DFT results

scission of surface-bound CHCHCHCCHCH into surface-bound CHCHCHC and C₂H₂ on Ru(101̄1); harmonic transition-state theory on rev-vdW-DF2 (remark: this method missed its lab check on barriers); log10 k_f(200 °C) in s⁻¹ 4.8; log10 k_f(300 °C) in s⁻¹ 6.2; log10 k_f(400 °C) in s⁻¹ 7.3; log10 k_b (s⁻¹ per site, unit coverages) at 300 °C 0.1
reaction Mo(C6H6)2* → Mo(cyclo[CCHCHCHCHCH])(C6H6)* + H* on Mo(111); harmonic transition-state theory on RPBE//rev-vdW-DF2 (remark: the reactant is unbound in this method, so this means little); log10 k_f(200 °C) in s⁻¹ 8.0; log10 k_f(300 °C) in s⁻¹ 9.0; log10 k_f(400 °C) in s⁻¹ 9.7